DFT results

| Crystal | Space group | System | Functional | Remark | Result |
|---|---|---|---|---|---|
| Gd4InAl3Ta2O16 | P21, monoclinic | - | DFT-HSE06 | - | computed bandgap energy 2.45 eV |
| ScAu3Zn2 | P-3m1, trigonal | (0001) face | the study of adsorption in HSE06 (starting from r2SCAN's structures) | - | HSE06 adsorption energy of H 0.05 eV; CO adsorption energy (HSE06) -0.54 eV; HSE06-calculated ΔE_H* − ΔE_CO* 0.59 eV |
| Pd30Zn4As | Pmmm, orthorhombic | - | DFT-r2SCAN | - | computed bandgap energy 0.00 eV |
| TbNiRhAs2 | P4/nmm, tetragonal | (103) face, NM calculation | DFT-r2SCAN | - | work function φ 4.27 eV |
| Sc7C5 | C2/m, monoclinic | - | r2SCAN+rVV10 | the magnetic order is undecided | largest atom-resolved magnetic moment 0.03 μ_B; magnetisation μ_0M 0.03 T; unsigned degree of spin polarisation at E_F 47 % |
| Ba2PdGeO6 | Fm-3m, cubic | - | r2SCAN+rVV10 | - | G 98 GPa; elastic modulus 245 GPa |
| (NH4)4KMgZn6In2F21 | P1, triclinic | - | DFT-HSE06 | - | computed bandgap energy 4.56 eV |
| NiRhAl2 | Fm-3m, cubic | - | r2SCAN+rVV10 | - | G 42 GPa; elastic modulus 117 GPa |
| Ta3B2 | P4/mbm, tetragonal | - | DFT-r2SCAN | - | formation enthalpy -0.74 eV atom⁻¹ |
| lanthanum monosilicide | Cmcm, orthorhombic | (010) face | r2SCAN+rVV10 | - | work function φ 2.44 eV |
| lanthanum pentanickel | P6/mmm, hexagonal | (21-31) face | DFT (LDA) | - | surface energy γ 2.19 J/m^2 |
| W2Fe3Si | P63/mmc, hexagonal | C interstitial | DFT-r2SCAN | - | binding energy E_b of one inserted C atom -2.39 eV; ΔV_rel(C_i) 11.3 Å^3; net cell magnetic moment change ΔM for one added C atom 0.26 μ_B |
| Th3GeSi4 | Fdd2, orthorhombic | - | DFT-HSE06 | - | volume per atom 22.2 A^3/atom |
| La5Bi3 | P63/mcm, hexagonal | - | r2SCAN+rVV10 | - | K_0 54 GPa |
| Lu2Os2O7 pyrochlore | - | - | DFT-r2SCAN | - | K_0 223 GPa |
| Hg6SiAs2S2F6 | R3m, rhombohedral | - | r2SCAN+rVV10 | - | formation enthalpy -1.48 eV atom⁻¹ |